compound & symmetry & system & functional & result \\
\hline
rhombohedral Pt₃Au₂ & No. 166 & - & G₀W₀@r²SCAN & G0W0 electron lifetime at 2 eV 6.7 fs; λ_IMFP of electrons at an energy of 2 eV (G0W0) 9.2 nm; λ_IMFP of electrons at an energy of 5 eV (G0W0) 2.79 nm; hot-hole lifetime at 2 eV (G0W0) 3.3 fs; G0W0 hole inelastic mean free path at 2 eV 1.2 nm \\
trigonal strontium digermanide & No. 164 & - & G₀W₀@r²SCAN & G0W0 electron lifetime at 2 eV 14.8 fs; λ_IMFP of electrons at an energy of 2 eV (G0W0) 8.1 nm; λ_IMFP of electrons at an energy of 5 eV (G0W0) 1.9 nm; hot-hole lifetime at 2 eV (G0W0) 12.7 fs; G0W0 hole inelastic mean free path at 2 eV 7.1 nm \\
tetragonal ZrTa₂N & No. 129 & - & G₀W₀@r²SCAN & G0W0 electron lifetime at 2 eV 6.6 fs; λ_IMFP of electrons at an energy of 2 eV (G0W0) 3.5 nm; λ_IMFP of electrons at an energy of 5 eV (G0W0) 0.7 nm; hot-hole lifetime at 2 eV (G0W0) 3.6 fs; G0W0 hole inelastic mean free path at 2 eV 1.09 nm \\
monoclinic Ir₄Si₅ & No. 11 & - & G₀W₀@r²SCAN & G0W0 electron lifetime at 2 eV 15.9 fs; λ_IMFP of electrons at an energy of 2 eV (G0W0) 5.9 nm; λ_IMFP of electrons at an energy of 5 eV (G0W0) 1.7 nm; hot-hole lifetime at 2 eV (G0W0) 9.9 fs; G0W0 hole inelastic mean free path at 2 eV 1.9 nm \\
NaHf3N4 & Pm-3m & - & G₀W₀@r²SCAN & G0W0 electron lifetime at 2 eV 7.3 fs; λ_IMFP of electrons at an energy of 2 eV (G0W0) 7.2 nm; λ_IMFP of electrons at an energy of 5 eV (G0W0) 1.4 nm; hot-hole lifetime at 2 eV (G0W0) 14.3 fs; G0W0 hole inelastic mean free path at 2 eV 4.9 nm \\
tetragonal Cu₃Ag & No. 129 & - & G₀W₀@r²SCAN & G0W0 electron lifetime at 2 eV 12.2 fs; λ_IMFP of electrons at an energy of 2 eV (G0W0) 16.4 nm; λ_IMFP of electrons at an energy of 5 eV (G0W0) 2.9 nm; hot-hole lifetime at 2 eV (G0W0) 22.5 fs; G0W0 hole inelastic mean free path at 2 eV 2.5 nm \\
orthorhombic Ti₂Pt₃ & No. 63 & - & G₀W₀@r²SCAN & G0W0 electron lifetime at 2 eV 3.5 fs; λ_IMFP of electrons at an energy of 2 eV (G0W0) 0.6 nm; λ_IMFP of electrons at an energy of 5 eV (G0W0) 0.86 nm; hot-hole lifetime at 2 eV (G0W0) 7.8 fs; G0W0 hole inelastic mean free path at 2 eV 1.9 nm \\
cubic KRh₄Sb₁₂ & No. 204 & - & G₀W₀@r²SCAN & G0W0 electron lifetime at 2 eV 8.1 fs; λ_IMFP of electrons at an energy of 2 eV (G0W0) 3.2 nm; λ_IMFP of electrons at an energy of 5 eV (G0W0) 1.2 nm; hot-hole lifetime at 2 eV (G0W0) 13.8 fs; G0W0 hole inelastic mean free path at 2 eV 3.4 nm \\
orthorhombic Rh₄SnSb & No. 31 & start: r²SCAN & G₀W₀@r²SCAN & G0W0 electron lifetime at 2 eV 6.4 fs; λ_IMFP of electrons at an energy of 2 eV (G0W0) 2.99 nm; hot-hole lifetime at 2 eV (G0W0) 2.8 fs; G0W0 hole inelastic mean free path at 2 eV 0.4 nm; λ_IMFP of electrons at an energy of 5 eV (G0W0) 1.3 nm \\
tetragonal CsSn₂Bi₂ & No. 139 & start: r²SCAN & G₀W₀@r²SCAN & G0W0 electron lifetime at 2 eV 8.9 fs; λ_IMFP of electrons at an energy of 2 eV (G0W0) 4.9 nm; hot-hole lifetime at 2 eV (G0W0) 6.5 fs; G0W0 hole inelastic mean free path at 2 eV 3.2 nm; λ_IMFP of electrons at an energy of 5 eV (G0W0) 1.3 nm \\
MnP-type palladium monogermanide & No. 62 & start: r²SCAN & G₀W₀@r²SCAN & G0W0 electron lifetime at 2 eV 10.7 fs; λ_IMFP of electrons at an energy of 2 eV (G0W0) 8.8 nm; hot-hole lifetime at 2 eV (G0W0) 14.1 fs; G0W0 hole inelastic mean free path at 2 eV 6.2 nm; λ_IMFP of electrons at an energy of 5 eV (G0W0) 1.5 nm \\
cubic TaRu₃ & No. 221 & - & G₀W₀@r²SCAN & G0W0 electron lifetime at 2 eV 8.5 fs; λ_IMFP of electrons at an energy of 2 eV (G0W0) 3.2 nm; λ_IMFP of electrons at an energy of 5 eV (G0W0) 1.4 nm; hot-hole lifetime at 2 eV (G0W0) 3.8 fs; G0W0 hole inelastic mean free path at 2 eV 1.7 nm \\
orthorhombic Au₃Al & No. 59 & - & G₀W₀@r²SCAN & G0W0 electron lifetime at 2 eV 20.2 fs; λ_IMFP of electrons at an energy of 2 eV (G0W0) 18.8 nm; λ_IMFP of electrons at an energy of 5 eV (G0W0) 3.8 nm; hot-hole lifetime at 2 eV (G0W0) 16.5 fs; G0W0 hole inelastic mean free path at 2 eV 13.7 nm \\
Y5SiS4 & I4/m & - & G₀W₀@r²SCAN & G0W0 electron lifetime at 2 eV 6.5 fs; λ_IMFP of electrons at an energy of 2 eV (G0W0) 3.8 nm; λ_IMFP of electrons at an energy of 5 eV (G0W0) 0.8 nm; hot-hole lifetime at 2 eV (G0W0) 9.2 fs; G0W0 hole inelastic mean free path at 2 eV 2.09 nm \\
cubic LiCo₂S₄ & No. 227 & - & G₀W₀@r²SCAN & G0W0 electron lifetime at 2 eV 3.7 fs; λ_IMFP of electrons at an energy of 2 eV (G0W0) 0.9 nm; λ_IMFP of electrons at an energy of 5 eV (G0W0) 3.09 nm; hot-hole lifetime at 2 eV (G0W0) 1.5 fs; G0W0 hole inelastic mean free path at 2 eV 0.4 nm \\
orthorhombic Sc₃SiN & No. 63 & start: r²SCAN & G₀W₀@r²SCAN & G0W0 electron lifetime at 2 eV 3.6 fs; λ_IMFP of electrons at an energy of 2 eV (G0W0) 1.0 nm; hot-hole lifetime at 2 eV (G0W0) 6.0 fs; G0W0 hole inelastic mean free path at 2 eV 1.2 nm; λ_IMFP of electrons at an energy of 5 eV (G0W0) 0.2 nm \\